We ran mBEEF on C10H6In2F4N4 [C2/m, no. 12] and found that its theoretical band gap is 3.66 eV.
We ran DFT (LDA) on Fe6InSb [P4/mmm] (+1.2% biaxial strain in the (001) plane) and found that its net spin moment is 1.58 μ_B/atom.
We ran DFT (LDA) on CoTeBr [P3m1, no. 156] (at the lattice parameters of RhTeBr) and found that its elastic constant C33 is 9.27 GPa, its elastic constant C44 is 7.30 GPa and its ν_H is 0.193.
When La2GaAl2Pb [P-6m2, no. 187] is calculated with DFT (r2SCAN), the density of states N(E) averaged over approximately E_F ± 0.2 eV is 0.400 states/eV per atom.